Computed values

crystal & space group & system & functional & remark & result \\
\hline
tetragonal Mg4RhAu & P4/mmm & - & PBEsol & - & electronic DOS in a window of about ±0.2 eV centered on the Fermi energy 0.278 states/eV per atom; polycrystalline shear modulus in the Voigt-Reuss-Hill approximation 38.84 GPa; modulus of elasticity (Hill average) 98.21 GPa; elastic modulus C11 117.6 GPa; elastic modulus C12 68.99 GPa; elastic modulus C13 56.21 GPa \\
tetragonal Y2LaGaN & P4/mmm & - & HSE06 & - & electronic DOS in a window of about ±0.2 eV centered on the Fermi energy 0.344 states/eV per atom \\
rhombohedral VRuCoSi3 & R3m & - & PBEsol & - & electronic DOS in a window of about ±0.2 eV centered on the Fermi energy 0.717 states/eV per atom; polycrystalline shear modulus in the Voigt-Reuss-Hill approximation 51.38 GPa; modulus of elasticity (Hill average) 141.4 GPa; elastic modulus C11 252.4 GPa; elastic modulus C12 172.1 GPa; elastic modulus C13 140.6 GPa \\
hexagonal Ta4Mo3 & P6/mmm & on the lattice of Ta4Cr3 & SCAN+rVV10 & - & electronic DOS in a window of about ±0.2 eV centered on the Fermi energy 0.857 states/eV per atom \\
tetragonal HfPtPdCu & I-4m2 & +2.4% biaxial strain in the (001) plane & LDA (VWN) & - & electronic DOS in a window of about ±0.2 eV centered on the Fermi energy 0.393 states/eV per atom; Fermi velocity averaged over the Fermi surface 5.311 10⁵ m/s \\
tetragonal CaZn2In & P4/mmm & on the lattice of CaAu2In & HSE06 & - & electronic DOS in a window of about ±0.2 eV centered on the Fermi energy 0.477 states/eV per atom; Fermi velocity averaged over the Fermi surface 8.300 10⁵ m/s \\
YHfPt4Al2 & P-6m2 & - & r2SCAN & - & electronic DOS in a window of about ±0.2 eV centered on the Fermi energy 0.514 states/eV per atom \\
trigonal CaLaCu2As2 & P-3m1 & - & PBEsol & - & electronic DOS in a window of about ±0.2 eV centered on the Fermi energy 0.330 states/eV per atom; polycrystalline shear modulus in the Voigt-Reuss-Hill approximation 50.90 GPa; modulus of elasticity (Hill average) 126.2 GPa; elastic modulus C11 180.8 GPa; elastic modulus C12 57.63 GPa; elastic modulus C13 43.91 GPa \\
CGeSi4 & Imm2 & - & TASK & - & electronic DOS in a window of about ±0.2 eV centered on the Fermi energy 0.025 states/eV per atom \\
cubic Cu2As & Fm-3m & - & r2SCAN & - & electronic DOS in a window of about ±0.2 eV centered on the Fermi energy 0.387 states/eV per atom; Fermi velocity averaged over the Fermi surface 8.116 10⁵ m/s; polarization-averaged intraband plasma energy 6.778 eV; direction-averaged ρλ 9.074 10⁻¹⁶ Ω m² \\
tetragonal RuPdNi2 & P4/mmm & - & r2SCAN & doubtful: a missing or small moment may come from starting with too little spin, or none & electronic DOS in a window of about ±0.2 eV centered on the Fermi energy 1.636 states/eV per atom; Fermi velocity averaged over the Fermi surface 2.730 10⁵ m/s \\
Au2AgIn2Sn & P-4m2 & -1.5% biaxial strain in the (001) plane & HSE12s & - & electronic DOS in a window of about ±0.2 eV centered on the Fermi energy 0.280 states/eV per atom; direction-averaged in-plane stress σip (positive for tension) -1.026 GPa \\
trigonal Ni2Sn3 & P-3m1 & - & HSE06 & - & electronic DOS in a window of about ±0.2 eV centered on the Fermi energy 0.379 states/eV per atom \\
tetragonal AuMgCu2 & P4/mmm & - & HISS & - & electronic DOS in a window of about ±0.2 eV centered on the Fermi energy 0.227 states/eV per atom; Fermi velocity averaged over the Fermi surface 13.38 10⁵ m/s; polycrystalline shear modulus in the Voigt-Reuss-Hill approximation 41.09 GPa; modulus of elasticity (Hill average) 108.7 GPa; elastic modulus C11 135.0 GPa; elastic modulus C12 94.62 GPa \\
tetragonal Ir3PtCu4 & P4/mmm & on the lattice of Ir3PtAl4 & MS1 & - & electronic DOS in a window of about ±0.2 eV centered on the Fermi energy 1.607 states/eV per atom \\
trigonal Cr6S & P-31m & - & PBEsol & - & electronic DOS in a window of about ±0.2 eV centered on the Fermi energy 0.980 states/eV per atom; polycrystalline shear modulus in the Voigt-Reuss-Hill approximation 63.69 GPa; modulus of elasticity (Hill average) 174.0 GPa; elastic modulus C11 321.7 GPa; elastic modulus C12 195.3 GPa; elastic modulus C13 176.2 GPa \\
cubic SrCaCdGa & F-43m & - & PBEsol & - & electronic DOS in a window of about ±0.2 eV centered on the Fermi energy 0.626 states/eV per atom; Fermi velocity averaged over the Fermi surface 6.095 10⁵ m/s; polycrystalline shear modulus in the Voigt-Reuss-Hill approximation 20.43 GPa; modulus of elasticity (Hill average) 51.26 GPa; elastic modulus C11 49.79 GPa; elastic modulus C12 27.33 GPa \\
YZr3 & P4/mmm & - & r²SCAN+SOC & - & electronic DOS in a window of about ±0.2 eV centered on the Fermi energy 1.302 states/eV per atom; Fermi velocity averaged over the Fermi surface 2.802 10⁵ m/s \\
orthorhombic PbSiC & Imm2 & - & r²SCAN+D3(BJ) & - & electronic DOS in a window of about ±0.2 eV centered on the Fermi energy 0.307 states/eV per atom \\
trigonal AuSnSb & P3m1 & - & HSEsol & - & electronic DOS in a window of about ±0.2 eV centered on the Fermi energy 0.370 states/eV per atom; Fermi velocity averaged over the Fermi surface 12.95 10⁵ m/s \\
cubic TiPtAl2 & Fm-3m & - & r²SCAN+D3(BJ)-ATM & - & electronic DOS in a window of about ±0.2 eV centered on the Fermi energy 0.453 states/eV per atom; Fermi velocity averaged over the Fermi surface 4.302 10⁵ m/s; spin polarization ratio near the Fermi energy 81.46 %; largest on-site spin moment 1.596 μ_B \\
LaY4Au & P4/mmm & - & LDA & - & electronic DOS in a window of about ±0.2 eV centered on the Fermi energy 1.478 states/eV per atom \\
orthorhombic TiW2C2 & Immm & - & HSE06 & - & electronic DOS in a window of about ±0.2 eV centered on the Fermi energy 0.315 states/eV per atom; polycrystalline shear modulus in the Voigt-Reuss-Hill approximation 161.1 GPa; modulus of elasticity (Hill average) 404.6 GPa; νH 0.256; aggregate compressional wave velocity VP 6.241 km s⁻¹; isotropic aggregate VS 3.575 km s⁻¹ \\
rhombohedral Ti3Mo3RhCu & R3 & - & r²SCAN+SOC & - & electronic DOS in a window of about ±0.2 eV centered on the Fermi energy 0.761 states/eV per atom \\